Relaxed structures from a DFT study of CF4 adsorbed on Rh(100)

They can include metastable forms and reference structures, such as a clean host or a free molecule. Learned potentials proposed many of the starting structures, and made any amorphous part.

A slab (CF4Rh80), relaxed in rev-vdW-DF2 with the first 48 atoms held:
85
Lattice="10.7803 0 0 0 10.7803 0 0 0 25" pbc="T T F"
Rh 0 0 6
Rh 2.695 0 6
Rh 5.39 0 6
Rh 8.085 0 6
Rh 0 2.695 6
Rh 2.695 2.695 6
Rh 5.39 2.695 6
Rh 8.085 2.695 6
Rh 0 5.39 6
Rh 2.695 5.39 6
Rh 5.39 5.39 6
Rh 8.085 5.39 6
Rh 0 8.085 6
Rh 2.695 8.085 6
Rh 5.39 8.085 6
Rh 8.085 8.085 6
Rh 1.347 1.347 7.906
Rh 4.043 1.347 7.906
Rh 6.738 1.347 7.906
Rh 9.433 1.347 7.906
Rh 1.347 4.043 7.906
Rh 4.043 4.043 7.906
Rh 6.738 4.043 7.906
Rh 9.433 4.043 7.906
Rh 1.347 6.738 7.906
Rh 4.043 6.738 7.906
Rh 6.738 6.738 7.906
Rh 9.433 6.738 7.906
Rh 1.347 9.433 7.906
Rh 4.043 9.433 7.906
Rh 6.738 9.433 7.906
Rh 9.433 9.433 7.906
Rh 0 0 9.811
Rh 2.695 0 9.811
Rh 5.39 0 9.811
Rh 8.085 0 9.811
Rh 0 2.695 9.811
Rh 2.695 2.695 9.811
Rh 5.39 2.695 9.811
Rh 8.085 2.695 9.811
Rh 0 5.39 9.811
Rh 2.695 5.39 9.811
Rh 5.39 5.39 9.811
Rh 8.085 5.39 9.811
Rh 0 8.085 9.811
Rh 2.695 8.085 9.811
Rh 5.39 8.085 9.811
Rh 8.085 8.085 9.811
Rh 1.348 1.347 11.734
Rh 4.043 1.347 11.735
Rh 6.737 1.347 11.734
Rh 9.433 1.348 11.734
Rh 1.348 4.042 11.734
Rh 4.043 4.042 11.734
Rh 6.737 4.042 11.734
Rh 9.433 4.043 11.734
Rh 1.347 6.738 11.734
Rh 4.043 6.738 11.734
Rh 6.738 6.738 11.734
Rh 9.433 6.738 11.734
Rh 1.348 9.433 11.734
Rh 4.043 9.433 11.734
Rh 6.737 9.433 11.734
Rh 9.433 9.433 11.734
Rh 0 0 13.557
Rh 2.695 0 13.557
Rh 5.39 0 13.557
Rh 8.085 0 13.557
Rh 0 2.695 13.557
Rh 2.695 2.695 13.557
Rh 5.391 2.695 13.557
Rh 8.085 2.695 13.557
Rh 0.001 5.39 13.557
Rh 2.695 5.39 13.557
Rh 5.39 5.39 13.557
Rh 8.084 5.39 13.557
Rh 0 8.086 13.556
Rh 2.695 8.085 13.557
Rh 5.39 8.085 13.557
Rh 8.085 8.086 13.556
F 8.352 5.743 16.944
F 10.535 5.738 16.957
F 9.448 7.631 17.002
C 9.442 6.359 17.413
F 9.434 6.322 18.747

A slab (CF4Rh80), relaxed in rev-vdW-DF2 with the first 48 atoms held:
85
Lattice="10.7803 0 0 0 10.7803 0 0 0 25" pbc="T T F"
Rh 0 0 6
Rh 2.695 0 6
Rh 5.39 0 6
Rh 8.085 0 6
Rh 0 2.695 6
Rh 2.695 2.695 6
Rh 5.39 2.695 6
Rh 8.085 2.695 6
Rh 0 5.39 6
Rh 2.695 5.39 6
Rh 5.39 5.39 6
Rh 8.085 5.39 6
Rh 0 8.085 6
Rh 2.695 8.085 6
Rh 5.39 8.085 6
Rh 8.085 8.085 6
Rh 1.347 1.347 7.906
Rh 4.043 1.347 7.906
Rh 6.738 1.347 7.906
Rh 9.433 1.347 7.906
Rh 1.347 4.043 7.906
Rh 4.043 4.043 7.906
Rh 6.738 4.043 7.906
Rh 9.433 4.043 7.906
Rh 1.347 6.738 7.906
Rh 4.043 6.738 7.906
Rh 6.738 6.738 7.906
Rh 9.433 6.738 7.906
Rh 1.347 9.433 7.906
Rh 4.043 9.433 7.906
Rh 6.738 9.433 7.906
Rh 9.433 9.433 7.906
Rh 0 0 9.811
Rh 2.695 0 9.811
Rh 5.39 0 9.811
Rh 8.085 0 9.811
Rh 0 2.695 9.811
Rh 2.695 2.695 9.811
Rh 5.39 2.695 9.811
Rh 8.085 2.695 9.811
Rh 0 5.39 9.811
Rh 2.695 5.39 9.811
Rh 5.39 5.39 9.811
Rh 8.085 5.39 9.811
Rh 0 8.085 9.811
Rh 2.695 8.085 9.811
Rh 5.39 8.085 9.811
Rh 8.085 8.085 9.811
Rh 1.347 1.348 11.734
Rh 4.042 1.348 11.734
Rh 6.738 1.347 11.734
Rh 9.433 1.348 11.734
Rh 1.347 4.043 11.735
Rh 4.042 4.043 11.734
Rh 6.738 4.043 11.734
Rh 9.433 4.043 11.734
Rh 1.347 6.737 11.734
Rh 4.042 6.737 11.733
Rh 6.738 6.738 11.734
Rh 9.433 6.737 11.734
Rh 1.348 9.433 11.734
Rh 4.043 9.433 11.734
Rh 6.738 9.433 11.734
Rh 9.433 9.433 11.734
Rh 0 0 13.557
Rh 2.695 0 13.557
Rh 5.39 0.001 13.556
Rh 8.086 0 13.556
Rh 0 2.695 13.557
Rh 2.695 2.695 13.557
Rh 5.39 2.695 13.557
Rh 8.085 2.695 13.557
Rh 0 5.39 13.557
Rh 2.695 5.391 13.557
Rh 5.39 5.39 13.557
Rh 8.085 5.39 13.557
Rh 0 8.085 13.557
Rh 2.695 8.085 13.557
Rh 5.39 8.084 13.556
Rh 8.086 8.085 13.557
F 5.532 8.343 16.936
F 5.633 10.524 16.94
F 7.47 9.345 17.001
C 6.197 9.404 17.404
F 6.152 9.404 18.738

A slab (CF4Rh80), relaxed in rev-vdW-DF2 with the first 48 atoms held:
85
Lattice="10.7803 0 0 0 10.7803 0 0 0 25" pbc="T T F"
Rh 0 0 6
Rh 2.695 0 6
Rh 5.39 0 6
Rh 8.085 0 6
Rh 0 2.695 6
Rh 2.695 2.695 6
Rh 5.39 2.695 6
Rh 8.085 2.695 6
Rh 0 5.39 6
Rh 2.695 5.39 6
Rh 5.39 5.39 6
Rh 8.085 5.39 6
Rh 0 8.085 6
Rh 2.695 8.085 6
Rh 5.39 8.085 6
Rh 8.085 8.085 6
Rh 1.347 1.347 7.906
Rh 4.043 1.347 7.906
Rh 6.738 1.347 7.906
Rh 9.433 1.347 7.906
Rh 1.347 4.043 7.906
Rh 4.043 4.043 7.906
Rh 6.738 4.043 7.906
Rh 9.433 4.043 7.906
Rh 1.347 6.738 7.906
Rh 4.043 6.738 7.906
Rh 6.738 6.738 7.906
Rh 9.433 6.738 7.906
Rh 1.347 9.433 7.906
Rh 4.043 9.433 7.906
Rh 6.738 9.433 7.906
Rh 9.433 9.433 7.906
Rh 0 0 9.811
Rh 2.695 0 9.811
Rh 5.39 0 9.811
Rh 8.085 0 9.811
Rh 0 2.695 9.811
Rh 2.695 2.695 9.811
Rh 5.39 2.695 9.811
Rh 8.085 2.695 9.811
Rh 0 5.39 9.811
Rh 2.695 5.39 9.811
Rh 5.39 5.39 9.811
Rh 8.085 5.39 9.811
Rh 0 8.085 9.811
Rh 2.695 8.085 9.811
Rh 5.39 8.085 9.811
Rh 8.085 8.085 9.811
Rh 1.347 1.348 11.734
Rh 4.042 1.348 11.734
Rh 6.738 1.348 11.734
Rh 9.433 1.348 11.734
Rh 1.348 4.043 11.735
Rh 4.042 4.043 11.734
Rh 6.738 4.043 11.734
Rh 9.433 4.043 11.734
Rh 1.347 6.737 11.734
Rh 4.042 6.737 11.734
Rh 6.737 6.738 11.734
Rh 9.433 6.737 11.734
Rh 1.347 9.433 11.734
Rh 4.042 9.433 11.734
Rh 6.738 9.433 11.734
Rh 9.433 9.433 11.734
Rh 0 0 13.557
Rh 2.695 0 13.557
Rh 5.389 0.001 13.556
Rh 8.086 0 13.557
Rh 0 2.695 13.557
Rh 2.695 2.695 13.557
Rh 5.39 2.695 13.557
Rh 8.085 2.695 13.557
Rh 0 5.39 13.557
Rh 2.695 5.391 13.557
Rh 5.39 5.39 13.557
Rh 8.085 5.39 13.557
Rh 0 8.085 13.557
Rh 2.695 8.085 13.557
Rh 5.389 8.084 13.556
Rh 8.086 8.085 13.557
F 7.047 10.314 16.941
F 7.623 8.209 16.975
F 5.511 8.762 16.951
C 6.723 9.101 17.401
F 6.714 9.12 18.735

A slab (CF4Rh80), relaxed in rev-vdW-DF2 with the first 48 atoms held:
85
Lattice="10.7803 0 0 0 10.7803 0 0 0 25" pbc="T T F"
Rh 0 0 6
Rh 2.695 0 6
Rh 5.39 0 6
Rh 8.085 0 6
Rh 0 2.695 6
Rh 2.695 2.695 6
Rh 5.39 2.695 6
Rh 8.085 2.695 6
Rh 0 5.39 6
Rh 2.695 5.39 6
Rh 5.39 5.39 6
Rh 8.085 5.39 6
Rh 0 8.085 6
Rh 2.695 8.085 6
Rh 5.39 8.085 6
Rh 8.085 8.085 6
Rh 1.347 1.347 7.906
Rh 4.043 1.347 7.906
Rh 6.738 1.347 7.906
Rh 9.433 1.347 7.906
Rh 1.347 4.043 7.906
Rh 4.043 4.043 7.906
Rh 6.738 4.043 7.906
Rh 9.433 4.043 7.906
Rh 1.347 6.738 7.906
Rh 4.043 6.738 7.906
Rh 6.738 6.738 7.906
Rh 9.433 6.738 7.906
Rh 1.347 9.433 7.906
Rh 4.043 9.433 7.906
Rh 6.738 9.433 7.906
Rh 9.433 9.433 7.906
Rh 0 0 9.811
Rh 2.695 0 9.811
Rh 5.39 0 9.811
Rh 8.085 0 9.811
Rh 0 2.695 9.811
Rh 2.695 2.695 9.811
Rh 5.39 2.695 9.811
Rh 8.085 2.695 9.811
Rh 0 5.39 9.811
Rh 2.695 5.39 9.811
Rh 5.39 5.39 9.811
Rh 8.085 5.39 9.811
Rh 0 8.085 9.811
Rh 2.695 8.085 9.811
Rh 5.39 8.085 9.811
Rh 8.085 8.085 9.811
Rh 1.348 1.348 11.733
Rh 4.043 1.348 11.734
Rh 6.738 1.348 11.734
Rh 9.433 1.347 11.734
Rh 1.348 4.043 11.734
Rh 4.043 4.043 11.735
Rh 6.737 4.043 11.734
Rh 9.433 4.043 11.734
Rh 1.348 6.738 11.734
Rh 4.043 6.737 11.734
Rh 6.737 6.737 11.734
Rh 9.433 6.738 11.734
Rh 1.347 9.433 11.734
Rh 4.043 9.433 11.734
Rh 6.738 9.433 11.734
Rh 9.433 9.433 11.734
Rh 0.001 0.001 13.556
Rh 2.695 0 13.557
Rh 5.39 0 13.557
Rh 8.085 0 13.557
Rh 0 2.695 13.557
Rh 2.695 2.695 13.557
Rh 5.39 2.695 13.557
Rh 8.086 2.695 13.557
Rh 0 5.39 13.557
Rh 2.695 5.39 13.557
Rh 5.39 5.39 13.557
Rh 8.085 5.39 13.557
Rh 0 8.085 13.557
Rh 2.695 8.086 13.557
Rh 5.39 8.085 13.557
Rh 8.085 8.085 13.556
F 10.661 10.679 16.931
F 10.048 8.584 16.971
F 8.54 10.162 16.98
C 9.758 9.814 17.406
F 9.785 9.832 18.74

A slab (CF4Rh80), relaxed in rev-vdW-DF2 with the first 48 atoms held:
85
Lattice="10.7803 0 0 0 10.7803 0 0 0 25" pbc="T T F"
Rh 0 0 6
Rh 2.695 0 6
Rh 5.39 0 6
Rh 8.085 0 6
Rh 0 2.695 6
Rh 2.695 2.695 6
Rh 5.39 2.695 6
Rh 8.085 2.695 6
Rh 0 5.39 6
Rh 2.695 5.39 6
Rh 5.39 5.39 6
Rh 8.085 5.39 6
Rh 0 8.085 6
Rh 2.695 8.085 6
Rh 5.39 8.085 6
Rh 8.085 8.085 6
Rh 1.347 1.347 7.906
Rh 4.043 1.347 7.906
Rh 6.738 1.347 7.906
Rh 9.433 1.347 7.906
Rh 1.347 4.043 7.906
Rh 4.043 4.043 7.906
Rh 6.738 4.043 7.906
Rh 9.433 4.043 7.906
Rh 1.347 6.738 7.906
Rh 4.043 6.738 7.906
Rh 6.738 6.738 7.906
Rh 9.433 6.738 7.906
Rh 1.347 9.433 7.906
Rh 4.043 9.433 7.906
Rh 6.738 9.433 7.906
Rh 9.433 9.433 7.906
Rh 0 0 9.811
Rh 2.695 0 9.811
Rh 5.39 0 9.811
Rh 8.085 0 9.811
Rh 0 2.695 9.811
Rh 2.695 2.695 9.811
Rh 5.39 2.695 9.811
Rh 8.085 2.695 9.811
Rh 0 5.39 9.811
Rh 2.695 5.39 9.811
Rh 5.39 5.39 9.811
Rh 8.085 5.39 9.811
Rh 0 8.085 9.811
Rh 2.695 8.085 9.811
Rh 5.39 8.085 9.811
Rh 8.085 8.085 9.811
Rh 1.348 1.347 11.734
Rh 4.043 1.347 11.734
Rh 6.738 1.348 11.734
Rh 9.433 1.348 11.734
Rh 1.347 4.043 11.734
Rh 4.043 4.042 11.734
Rh 6.738 4.043 11.735
Rh 9.433 4.043 11.734
Rh 1.347 6.737 11.734
Rh 4.043 6.737 11.733
Rh 6.738 6.737 11.734
Rh 9.433 6.737 11.734
Rh 1.347 9.433 11.734
Rh 4.043 9.433 11.734
Rh 6.738 9.433 11.734
Rh 9.433 9.433 11.734
Rh -0.001 0 13.556
Rh 2.695 0 13.557
Rh 5.39 0 13.557
Rh 8.085 0 13.557
Rh 0 2.695 13.557
Rh 2.695 2.695 13.557
Rh 5.39 2.695 13.557
Rh 8.085 2.695 13.557
Rh 0 5.39 13.557
Rh 2.695 5.39 13.557
Rh 5.39 5.39 13.557
Rh 8.085 5.39 13.557
Rh 0 8.085 13.557
Rh 2.696 8.084 13.556
Rh 5.39 8.085 13.557
Rh 8.085 8.085 13.557
F 2.363 10.274 16.934
F 2.381 8.091 16.952
F 0.483 9.167 17.006
C 1.756 9.181 17.41
F 1.802 9.193 18.743
